Computed values

Formula  Symmetry  System  Functional  Result
ilmenite-type zinc metagermanate  -  -  evGW0@r2SCAN  theoretical band gap 5.01 eV
V₂Ir₃Zn  P4/mmm, tetragonal  at 4.5 GPa  PBEsol+DMFT  largest long-lived d-shell local moment in the paramagnetic state 0.331 μ_B; maximum equal-time d-shell moment 1.833 μ_B; effective mass enhancement 1.253